Relaxed structures from a DFT study of interstitial O near the interface of amorphous HfO2 on amorphous InGa3Zn2O8

They can include metastable forms and reference structures, such as a clean host or a free molecule. Learned potentials proposed many of the starting structures, and made any amorphous part.

A periodic cell (Ga30Hf40In10O161Zn20), relaxed in r2SCAN:
261
Lattice="11 0 0 0 11 0 0 0 25.96" pbc="T T T"
O 6.297 8.353 0.003
Ga 0.843 4.843 0.206
O 0.614 1.315 0.369
Ga 1.798 9.327 0.553
O 4.496 5.726 0.736
O 4.254 10.981 0.67
O 0.566 7.985 0.783
O 3.445 8.446 0.923
Zn 4.74 1.883 0.988
O 10.239 5.81 0.965
In 9.712 2.424 1.097
O 7.655 9.954 1.333
Zn 7.247 0.846 1.711
O 1.811 5.488 1.698
O 7.164 5.852 1.707
Zn 7.067 7.956 1.794
In 9.753 9.822 1.83
O 1.008 10.339 1.928
Ga 1.382 1.277 2.119
O 6.198 2.605 2.139
Zn 5.698 4.563 2.092
Ga 4.481 9.762 2.099
O 3.134 2.016 2.177
Ga 0.485 6.762 2.274
O 9.037 7.785 2.317
O 0.564 3.016 2.381
O 9.314 0.854 2.475
Ga 8.878 5.584 2.525
In 3.445 6.755 2.471
O 8.867 3.702 2.557
Zn 2.617 3.827 2.704
O 5.216 8.066 2.861
O 5.743 0.048 2.987
O 1.681 7.847 3.161
O 4.225 4.889 3.378
O 3.318 10.155 3.477
Zn 7.534 2.836 3.633
O 10.567 5.786 3.568
Zn 4.035 0.999 3.704
Ga 1.478 9.653 3.732
Ga 0.153 4.059 3.884
O 10.289 9.64 3.986
O 1.157 0.745 4.053
O 8.145 6.054 4.269
In 10.07 0.795 4.505
In 9.056 7.939 4.481
Ga 6.734 10.64 4.462
O 1.884 4.26 4.565
Ga 5.442 7.872 4.711
O 7.096 8.877 4.681
O 8 0.978 4.921
O 3.453 6.888 4.869
O 10.221 2.962 5.028
O 6.58 3.558 5.088
Ga 3.452 5.04 5.166
O 3.669 1.976 5.256
Ga 7.203 5.184 5.54
O 1.608 9.315 5.594
O 5.879 6.426 5.718
O 5.855 0.236 5.965
In 1.895 1.233 6.006
Ga 2.747 8.017 6.121
Zn 5.047 2.897 6.17
O 4.566 8.683 6.33
O 9.729 7.894 6.445
O 10.806 0.323 6.543
Zn 0.003 9.311 6.683
Ga 7.437 1.103 6.756
Ga 10.438 3.4 6.796
O 4.062 4.523 6.841
Ga 4.737 10.368 7.107
O 1.051 2.65 7.293
O 10.535 5.146 7.292
O 7.938 5.187 7.255
O 3.031 0.011 7.376
Zn 5.656 7.232 7.411
O 6.304 2.323 7.561
O 9.077 2.315 7.551
Ga 9.119 6.611 7.614
O 2.034 7.423 7.707
O 8.305 10.747 7.757
Ga 9.911 0.633 8.187
O 7.402 7.642 8.23
Zn 0.929 5.874 8.285
O 0.395 9.816 8.647
O 5.78 10.398 8.603
In 7.69 3.607 8.662
Ga 4.202 4.672 8.777
O 4.548 6.657 8.877
Ga 7.447 9.418 8.852
Ga 2.197 10.336 8.882
Zn 1.777 2.674 8.995
O 3.776 2.872 9.141
Zn 5.465 1.534 9.164
O 10.201 6.907 9.199
Ga 2.854 7.388 9.447
O 6.013 4.625 9.578
O 2.378 5.46 9.593
O 3.464 9.179 9.554
O 1.961 0.789 9.935
O 9.897 1.008 10.01
Ga 10.728 8.696 10.009
O 7.179 2.05 10.068
O 8.946 9.327 10.118
In 6.328 6.646 10.183
O 8.861 4.176 10.428
O 6.421 8.841 10.486
O 1.346 7.824 10.592
O 1.121 3.159 10.721
Ga 9.552 5.888 10.669
Ga 4.856 9.898 10.665
O 4.845 0.719 10.768
Ga 8.309 0.942 11.01
Zn 0.491 0.482 11.088
In 3.316 2.01 11.191
O 8.146 6.871 11.192
Ga 1.832 4.797 11.414
Zn 7.194 3.476 11.521
O 3.537 4.037 11.694
O 10.973 5.354 11.678
Ga 7.953 8.816 11.687
O 5.043 6.714 11.831
O 0.119 9.616 11.806
In 10.252 3.181 12.005
O 7.718 10.682 12.206
O 4.479 9.401 12.377
O 8.324 2.123 12.493
Ga 4.702 5.107 12.529
Ga 1.152 8.057 12.489
O 10.959 1.329 12.742
O 2.107 6.34 12.834
O 2.809 0.958 12.901
O 6.237 4.188 12.938
Zn 5.659 8.087 13.14
O 1.25 3.736 13.288
O 10.584 7.43 13.403
O 7.559 8.252 13.382
Zn 10.433 10.436 13.4
Zn 3.407 10.235 13.64
O 9.682 4.244 13.797
Hf 0.247 5.536 13.864
Hf 7.464 0.806 14.097
Hf 1.531 1.926 14.073
O 2.097 8.645 14.063
O 4.334 5.303 14.386
Zn 8.917 7.477 14.507
O 5.757 2.054 14.669
Hf 3.151 6.966 14.73
O 9.018 10.671 14.672
O 4.898 7.996 14.934
O 0.696 10.929 14.882
Hf 5.799 4.056 14.992
O 8.485 2.12 15.333
O 6.175 10.629 15.294
O 1.688 5.623 15.356
O 3.002 2.44 15.456
O 7.392 5.055 15.585
O 10.107 5.954 15.646
O 3.361 10.604 15.55
O 0.313 2.329 15.695
Hf 9.204 4.035 15.813
Hf 10.041 0.8 16.071
Hf 4.63 1.053 16.078
O 7.955 7.906 16.157
Hf 6.151 8.805 16.349
Hf 1.562 9.626 16.269
O 2.66 7.7 16.619
O 0.023 8.121 16.688
O 5.448 3.928 16.992
Hf 1.847 3.082 17.101
O 10.982 4.148 17.134
Hf 0.757 6.224 17.064
O 0.107 10.66 17.363
O 5.476 7.096 17.45
O 8.84 10.239 17.508
O 5.918 1.171 17.64
O 8.453 4.194 17.712
Hf 9.28 8.224 17.742
O 3.531 1.959 17.848
Hf 6.84 5.574 17.766
O 9.558 1.716 17.876
O 7.492 9.767 17.878
O 2.553 10.057 17.943
O 2.199 4.897 18.028
O 5.19 9.554 18.073
Hf 3.705 8.11 18.456
O 1.144 1.963 18.573
O 8.21 6.8 18.739
Hf 5.272 2.857 18.785
Hf 10.053 3.478 18.872
O 10.695 5.956 18.854
O 1.659 7.579 19.024
Hf 10.082 0.172 19.17
Hf 2.661 0.604 19.283
Hf 6.358 10.982 19.325
O 6.064 4.766 19.399
O 10.184 8.834 19.435
O 3.821 6.454 19.677
O 6.883 2.092 19.818
Hf 1.733 5.674 19.924
O 4.59 0.936 20.009
O 0.875 10.818 20.135
O 8.296 10.793 20.134
O 3.292 9.357 20.18
O 0.614 3.975 20.326
O 8.872 4.4 20.265
O 9.935 1.894 20.393
O 4.204 3.44 20.442
Hf 9.437 6.344 20.488
Hf 1.023 8.83 20.558
O 6.14 9.764 21.026
O 2.347 1.676 21.153
Hf 4.701 5.33 21.171
Hf 7.551 3.247 21.318
O 0.35 6.841 21.255
O 8.133 7.671 21.324
Hf 0.524 2.294 21.515
O 2.608 5.599 21.741
Hf 8.135 9.624 21.813
Hf 4.374 9.049 21.905
O 10.313 9.536 21.922
Hf 4.168 2.026 22.034
O 6.607 4.906 21.963
O 5.296 7.175 22.024
O 2.253 8.447 22.233
O 6.188 2.133 22.529
O 9.101 5.642 22.459
O 4.184 10.977 22.545
O 8.664 2.792 22.948
O 4.201 3.988 22.908
Hf 7.22 6.675 22.944
O 0.417 3.476 23.133
Hf 1.591 6.757 23.097
O 0.432 0.936 23.224
O 7.215 8.684 23.497
O 8.677 10.738 23.513
Hf 10.673 10.154 23.761
Hf 9.621 4.359 23.905
O 3.145 1.725 24.05
O 0.24 8.175 23.951
O 4.279 8.926 24.05
Hf 7.076 2.175 24.423
O 3.081 6.365 24.408
O 0.282 5.778 24.532
O 5.779 5.947 24.464
Hf 3.89 10.859 24.572
O 6.051 0.289 24.699
Hf 1.238 2.192 24.66
O 8.468 6.509 24.714
Hf 4.115 4.478 24.8
O 1.888 10.254 24.944
O 8.005 3.887 25.1
Hf 7.483 9.944 25.159
O 5.394 2.99 25.404
Hf 10.151 7.346 25.416
Hf 4.625 7.444 25.369
O 10.652 3.485 25.545
O 2.302 3.829 25.48
O 9.592 9.404 25.549
Zn 7.173 5.461 25.811
O 8.192 1.246 25.89

A periodic cell (Ga30Hf40In10O161Zn20, charge +2), relaxed in r2SCAN:
261
Lattice="11 0 0 0 11 0 0 0 25.96" pbc="T T T"
O 6.298 8.376 0.027
Ga 0.857 4.849 0.203
O 0.601 1.331 0.391
Ga 1.807 9.352 0.556
O 4.519 5.739 0.74
O 4.284 10.992 0.667
O 0.507 8.064 0.833
O 3.449 8.455 0.912
Zn 4.745 1.901 0.979
O 10.258 5.839 0.973
In 9.718 2.433 1.099
O 7.652 9.962 1.346
Zn 7.243 0.851 1.727
O 1.832 5.508 1.686
O 7.181 5.865 1.707
Zn 7.077 7.957 1.788
In 9.793 9.811 1.825
O 1.049 10.367 1.944
Ga 1.396 1.298 2.132
Zn 5.705 4.577 2.082
Ga 4.498 9.772 2.093
O 3.151 2.034 2.183
O 6.209 2.615 2.151
Ga 0.518 6.773 2.278
O 8.992 7.802 2.328
O 0.58 3.038 2.397
O 9.313 0.843 2.468
Ga 8.899 5.595 2.528
In 3.476 6.767 2.463
O 8.868 3.711 2.556
Zn 2.632 3.848 2.709
O 5.238 8.081 2.861
O 5.778 0.067 2.997
O 1.721 7.856 3.16
O 4.249 4.901 3.387
O 3.356 10.169 3.489
O 10.587 5.806 3.57
Zn 4.058 1.019 3.7
Zn 7.547 2.848 3.65
Ga 1.513 9.662 3.734
Ga 0.177 4.079 3.905
O 10.309 9.631 3.979
O 1.171 0.754 4.065
O 8.166 6.046 4.279
In 10.084 0.792 4.501
In 9.054 7.947 4.494
Ga 6.747 10.647 4.489
O 1.911 4.283 4.576
Ga 5.448 7.873 4.718
O 7.099 8.882 4.707
O 8.02 0.983 4.935
O 3.484 6.912 4.883
O 10.238 2.968 5.031
O 6.618 3.536 5.141
Ga 3.483 5.062 5.179
O 3.691 1.961 5.276
Ga 7.222 5.186 5.554
O 1.637 9.337 5.601
O 5.891 6.42 5.722
O 5.887 0.246 6.005
In 1.909 1.21 6.015
Ga 2.773 8.038 6.136
Zn 5.057 2.894 6.187
O 4.593 8.693 6.362
O 10.807 0.317 6.55
O 9.746 7.896 6.453
Zn 0.021 9.312 6.677
Ga 7.472 1.13 6.77
Ga 10.457 3.39 6.8
O 4.079 4.521 6.86
Ga 4.758 10.38 7.131
O 1.066 2.631 7.303
O 10.552 5.135 7.302
O 7.95 5.197 7.275
O 3.051 0.016 7.403
Zn 5.677 7.228 7.416
O 6.306 2.325 7.605
O 9.082 2.311 7.558
Ga 9.148 6.607 7.617
O 2.057 7.435 7.72
O 8.309 10.759 7.788
Ga 9.934 0.623 8.203
O 7.417 7.648 8.244
Zn 0.962 5.87 8.264
In 7.717 3.618 8.674
O 0.412 9.82 8.656
O 5.772 10.428 8.666
Ga 4.227 4.669 8.793
O 4.577 6.655 8.898
Ga 7.483 9.419 8.864
Ga 2.214 10.325 8.898
Zn 1.8 2.632 8.996
Zn 5.484 1.56 9.204
O 3.814 2.847 9.162
O 10.227 6.904 9.204
Ga 2.877 7.384 9.456
O 6.039 4.62 9.61
O 2.402 5.458 9.59
O 3.485 9.175 9.587
O 1.987 0.769 9.966
O 9.928 1.013 10.027
Ga 10.755 8.681 10.005
O 7.199 2.03 10.089
O 8.989 9.328 10.128
In 6.359 6.652 10.188
O 8.891 4.166 10.434
O 6.474 8.848 10.498
O 1.367 7.845 10.612
Ga 4.915 9.909 10.614
O 1.171 3.136 10.727
Ga 9.586 5.881 10.672
O 4.878 0.741 10.813
Ga 8.349 0.926 11.033
Zn 0.512 0.439 11.115
In 3.305 2.019 11.225
O 8.18 6.867 11.203
Ga 1.861 4.793 11.404
Zn 7.227 3.478 11.529
O 3.579 4.06 11.672
O 0.02 5.352 11.664
Ga 8.013 8.806 11.693
O 5.076 6.753 11.856
O 0.119 9.623 11.886
In 10.277 3.177 12.005
O 7.801 10.662 12.249
O 4.607 9.479 12.388
O 8.344 2.121 12.503
Ga 4.747 5.117 12.521
Ga 1.155 8.068 12.508
O 10.964 1.303 12.763
O 2.782 0.933 12.911
O 6.28 4.212 12.93
O 2.142 6.362 12.858
O 1.294 3.742 13.249
Zn 5.702 8.099 13.17
O 10.608 7.42 13.409
O 7.605 8.227 13.386
Zn 10.399 10.46 13.48
Zn 3.479 10.257 13.635
O 9.684 4.282 13.761
Hf 0.277 5.535 13.863
Hf 7.463 0.809 14.127
Hf 1.504 1.952 14.07
O 2.135 8.662 14.081
O 4.362 5.269 14.378
Zn 8.938 7.408 14.552
O 5.758 2.059 14.653
Hf 3.193 6.903 14.72
O 9.012 10.713 14.782
O 4.917 7.987 14.937
Hf 5.856 4.059 14.997
O 0.645 10.975 15.103
O 6.161 10.645 15.28
O 8.455 2.14 15.38
O 2.984 2.462 15.432
O 1.697 5.587 15.392
O 0.171 2.505 15.53
O 3.379 10.601 15.54
O 7.424 5.087 15.572
O 10.133 5.973 15.621
Hf 9.262 4.054 15.806
Hf 4.621 1.078 16.07
O 7.949 7.9 16.147
Hf 1.622 9.493 16.119
Hf 10.013 0.924 16.154
Hf 6.174 8.88 16.431
O 2.674 7.639 16.591
O 0.023 8.184 16.674
Hf 1.862 3.159 17.017
O 5.444 3.929 16.968
O 0.005 4.183 17.119
Hf 0.73 6.284 17.09
O 5.462 7.181 17.489
O 10.029 10.404 17.517
O 5.911 1.201 17.607
O 1.082 1.218 17.681
O 8.482 4.297 17.693
Hf 9.14 8.518 17.726
Hf 6.877 5.64 17.761
O 9.545 1.873 17.939
O 3.481 1.988 17.872
O 7.482 9.694 17.921
O 2.315 9.942 17.89
O 2.234 4.914 18.029
O 4.984 9.681 18
Hf 3.652 8.125 18.432
O 8.229 6.866 18.681
O 1.031 2.239 18.779
Hf 5.261 2.877 18.778
Hf 10.068 3.687 18.925
O 10.758 5.819 18.91
O 1.633 7.547 19.001
Hf 6.346 10.928 19.226
Hf 9.947 0.395 19.291
Hf 2.664 0.508 19.254
O 6.037 4.809 19.368
O 10.115 8.487 19.546
O 3.832 6.529 19.712
O 6.883 2.108 19.793
Hf 1.771 5.66 19.936
O 4.582 0.928 19.961
O 0.75 10.844 20.048
O 3.211 9.471 20.129
O 8.273 10.819 20.161
O 8.817 4.553 20.255
O 4.181 3.455 20.427
O 0.693 3.963 20.394
Hf 9.457 6.527 20.438
O 9.82 2.09 20.506
Hf 0.955 8.821 20.524
O 6.105 9.746 20.967
O 2.334 1.596 21.122
Hf 4.742 5.337 21.163
Hf 7.619 3.236 21.286
O 0.396 6.836 21.277
O 8.056 7.703 21.334
Hf 0.535 2.302 21.555
O 2.658 5.618 21.758
Hf 8.059 9.635 21.837
Hf 4.338 9.049 21.88
O 10.269 9.552 21.911
Hf 4.174 2.014 21.986
O 6.633 4.896 21.958
O 5.294 7.181 22.041
O 2.252 8.464 22.178
O 6.202 2.144 22.502
O 9.133 5.7 22.451
O 4.201 10.97 22.525
O 4.222 3.977 22.894
Hf 7.221 6.66 22.937
O 8.671 2.818 22.971
Hf 1.605 6.778 23.086
O 0.416 0.942 23.239
O 0.449 3.483 23.155
O 7.202 8.689 23.525
O 8.646 10.767 23.513
Hf 10.644 10.165 23.751
Hf 9.625 4.393 23.905
O 3.145 1.727 24.02
O 0.267 8.206 23.958
O 4.276 8.931 24.03
Hf 7.075 2.189 24.4
O 3.091 6.37 24.418
O 0.304 5.801 24.537
O 5.789 5.954 24.468
Hf 3.901 10.873 24.557
O 6.047 0.307 24.676
Hf 1.248 2.189 24.678
O 8.485 6.502 24.716
Hf 4.118 4.479 24.781
O 1.902 10.289 24.955
O 8.017 3.89 25.111
Hf 7.476 9.965 25.156
O 5.401 3.002 25.401
Hf 10.164 7.357 25.41
Hf 4.624 7.452 25.353
O 10.655 3.503 25.547
O 2.317 3.824 25.487
O 9.57 9.415 25.535
Zn 7.175 5.458 25.812
O 8.159 1.241 25.916

A periodic cell (Ga30Hf40In10O161Zn20, charge +1, net moment 1 μB), relaxed in r2SCAN:
261
Lattice="11 0 0 0 11 0 0 0 25.96" pbc="T T T"
Ga 0.854 4.835 0.222
O 0.624 1.304 0.366
Ga 1.815 9.313 0.56
O 4.513 5.714 0.725
O 4.272 10.973 0.665
O 0.605 7.952 0.772
O 3.467 8.44 0.923
Zn 4.753 1.876 0.995
O 10.251 5.798 0.971
In 9.718 2.419 1.101
O 7.664 9.949 1.335
Zn 7.257 0.841 1.719
O 1.827 5.478 1.708
O 7.178 5.848 1.709
Zn 7.083 7.95 1.799
In 9.763 9.822 1.841
O 1.013 10.326 1.925
Ga 1.391 1.269 2.121
O 6.214 2.597 2.138
Zn 5.722 4.554 2.111
Ga 4.496 9.756 2.103
O 3.144 2.006 2.174
Ga 0.5 6.755 2.283
O 9.06 7.781 2.309
O 0.575 3.009 2.377
O 9.32 0.851 2.477
Ga 8.891 5.573 2.529
In 3.458 6.749 2.476
O 8.873 3.694 2.558
Zn 2.636 3.816 2.71
O 5.23 8.058 2.86
O 5.754 0.041 2.99
O 1.694 7.845 3.162
O 4.242 4.886 3.377
O 3.326 10.151 3.473
Zn 7.551 2.821 3.642
O 10.58 5.777 3.573
Zn 4.045 0.991 3.705
Ga 1.488 9.649 3.735
Ga 0.171 4.052 3.885
O 1.166 0.738 4.05
O 10.298 9.637 3.992
O 8.155 6.052 4.266
In 10.081 0.792 4.508
In 9.068 7.934 4.48
Ga 6.745 10.634 4.466
O 1.901 4.249 4.567
Ga 5.455 7.867 4.711
O 7.108 8.871 4.677
O 8.009 0.975 4.923
O 3.463 6.881 4.87
O 10.234 2.957 5.026
O 6.589 3.555 5.086
Ga 3.467 5.034 5.17
O 3.682 1.97 5.254
Ga 7.212 5.181 5.536
O 1.621 9.312 5.597
O 5.888 6.421 5.718
O 5.87 0.226 5.973
In 1.908 1.228 6.003
Ga 2.757 8.011 6.121
Zn 5.061 2.889 6.167
O 4.577 8.677 6.332
O 9.735 7.891 6.447
O 10.817 0.318 6.543
Zn 0.011 9.308 6.678
Ga 7.45 1.097 6.758
Ga 10.452 3.393 6.794
O 4.077 4.514 6.845
Ga 4.746 10.361 7.11
O 1.065 2.645 7.291
O 10.541 5.138 7.298
O 7.943 5.187 7.255
O 3.043 0.011 7.378
Zn 5.664 7.228 7.41
O 9.09 2.308 7.549
O 6.315 2.318 7.562
Ga 9.132 6.603 7.612
O 2.045 7.417 7.709
O 8.315 10.743 7.767
Ga 9.926 0.626 8.187
O 7.406 7.634 8.247
Zn 0.942 5.869 8.277
O 0.4 9.82 8.649
O 5.784 10.389 8.614
In 7.705 3.603 8.65
Ga 4.221 4.665 8.776
O 4.561 6.643 8.879
Ga 7.459 9.414 8.86
Ga 2.204 10.33 8.877
Zn 1.794 2.663 8.991
O 3.792 2.867 9.149
Zn 5.481 1.521 9.164
O 10.207 6.909 9.2
Ga 2.865 7.38 9.447
O 3.472 9.171 9.546
O 6.034 4.613 9.599
O 2.385 5.456 9.596
O 1.983 0.782 9.941
O 9.911 1.012 10.011
Ga 10.737 8.694 10.006
O 7.194 2.045 10.06
O 8.956 9.324 10.129
In 6.349 6.644 10.175
O 8.87 4.183 10.427
O 6.43 8.838 10.502
O 1.354 7.825 10.596
O 1.114 3.153 10.71
Ga 9.559 5.897 10.668
Ga 4.862 9.892 10.653
O 4.875 0.713 10.785
Ga 8.321 0.94 11.001
Zn 0.503 0.487 11.084
In 3.339 2.001 11.184
O 8.156 6.872 11.22
Ga 1.833 4.784 11.395
Zn 7.183 3.486 11.49
O 3.535 4.026 11.702
O 10.986 5.36 11.676
Ga 7.958 8.815 11.699
O 5.042 6.697 11.813
O 0.138 9.625 11.814
In 10.248 3.188 11.978
O 7.75 10.684 12.21
O 4.453 9.379 12.362
O 8.316 2.132 12.488
Ga 4.707 5.095 12.522
Ga 1.163 8.069 12.49
O 10.952 1.338 12.737
O 2.119 6.356 12.85
O 2.811 0.967 12.902
O 6.257 4.198 12.934
Zn 5.642 8.066 13.103
O 1.259 3.747 13.275
O 10.592 7.433 13.398
O 7.536 8.267 13.403
Zn 10.431 10.445 13.394
Zn 3.4 10.242 13.616
O 9.691 4.242 13.794
Hf 0.257 5.537 13.852
Hf 7.488 0.84 14.071
Hf 1.517 1.938 14.052
O 2.097 8.65 14.09
O 4.345 5.291 14.387
Zn 8.932 7.478 14.479
O 5.768 2.07 14.664
Hf 3.142 6.944 14.72
O 9.023 10.685 14.673
O 4.927 7.944 14.933
O 0.707 10.937 14.884
Hf 5.836 4.07 14.978
O 8.492 2.128 15.336
O 6.182 10.645 15.259
O 1.696 5.607 15.358
O 2.988 2.433 15.451
O 3.393 10.6 15.534
O 7.421 5.068 15.601
O 10.126 5.951 15.642
O 0.292 2.349 15.674
Hf 9.245 4.025 15.803
Hf 10.051 0.8 16.072
Hf 4.609 1.085 16.051
O 7.987 7.926 16.133
Hf 6.208 8.841 16.223
Hf 1.582 9.626 16.249
O 2.661 7.684 16.621
O 0.034 8.125 16.691
O 5.472 3.929 16.989
Hf 1.848 3.094 17.089
O 10.986 4.147 17.138
Hf 0.756 6.221 17.061
O 0.131 10.653 17.361
O 5.518 7.222 17.526
O 8.839 10.253 17.517
O 5.869 1.093 17.645
O 8.47 4.185 17.717
Hf 9.297 8.245 17.744
O 3.536 1.99 17.846
Hf 6.924 5.528 17.782
O 9.572 1.715 17.879
O 7.491 9.78 17.877
O 2.619 10.074 17.921
O 2.2 4.9 18.023
O 5.211 9.459 18.045
Hf 3.646 8.082 18.479
O 1.148 1.963 18.558
O 8.233 6.8 18.724
Hf 5.274 2.852 18.785
Hf 10.085 3.467 18.889
O 10.708 5.941 18.861
O 1.645 7.582 19.034
Hf 10.115 0.174 19.17
Hf 2.675 0.625 19.282
Hf 6.424 0.018 19.377
O 6.1 4.747 19.391
O 10.19 8.845 19.438
O 3.813 6.415 19.658
O 6.908 2.082 19.794
Hf 1.731 5.664 19.931
O 4.607 0.929 20.005
O 0.909 10.807 20.121
O 3.314 9.332 20.173
O 8.337 10.805 20.158
O 0.631 3.964 20.332
O 8.883 4.388 20.258
O 9.967 1.886 20.396
O 4.235 3.433 20.444
Hf 9.453 6.334 20.499
Hf 1.021 8.829 20.591
O 6.17 9.772 21.025
O 2.361 1.685 21.143
Hf 4.698 5.325 21.194
Hf 7.557 3.25 21.326
O 0.358 6.833 21.263
O 8.152 7.665 21.318
Hf 0.538 2.288 21.542
O 2.616 5.596 21.744
Hf 8.174 9.613 21.829
Hf 4.392 9.046 21.909
O 10.352 9.531 21.931
O 6.611 4.901 21.963
O 5.31 7.174 22.008
Hf 4.176 2.022 22.054
O 2.269 8.441 22.238
O 9.108 5.628 22.449
O 6.2 2.123 22.515
O 4.193 10.973 22.541
O 8.669 2.801 22.948
O 4.211 3.989 22.913
Hf 7.238 6.668 22.948
O 0.426 3.479 23.143
Hf 1.604 6.749 23.117
O 0.456 0.931 23.229
O 7.249 8.673 23.498
O 8.713 10.725 23.52
Hf 10.708 10.146 23.787
Hf 9.625 4.367 23.926
O 3.156 1.718 24.048
O 0.249 8.162 23.955
O 4.301 8.919 24.046
Hf 7.085 2.165 24.426
O 3.101 6.364 24.407
O 0.295 5.77 24.541
O 5.8 5.946 24.456
Hf 3.901 10.849 24.576
O 6.063 0.277 24.683
Hf 1.25 2.195 24.672
O 8.496 6.467 24.706
Hf 4.13 4.476 24.817
O 1.896 10.236 24.943
O 8.017 3.867 25.118
Hf 7.504 9.947 25.169
O 5.403 2.977 25.398
Hf 10.163 7.339 25.432
Hf 4.648 7.441 25.376
O 10.663 3.478 25.55
O 2.317 3.826 25.485
O 9.616 9.396 25.561
Zn 7.181 5.448 25.817
O 8.199 1.225 25.882
O 6.325 8.343 25.956
